Computed values

a mean-field microkinetic model on rev-vdW-DF2 (worse than guessing on published processes) run on thermal ALD cycle Rh(CH2CHCH2)(CO)2 / purge / N2H4 / purge for Rh on Rh(111), doses: 10 Pa for 2 s then 100 Pa for 10 s, with 5 s purges (remark: this model missed its lab check; the model has no sink for the precursor's carbon, so any that stays limits growth; unlimited, CVD-like growth from an endless supply of gas, with solid C favoured) finished: net per-cycle Rh growth at 300 °C = 17 atoms/nm², net per-cycle Rh growth at 400 °C = 300 atoms/nm²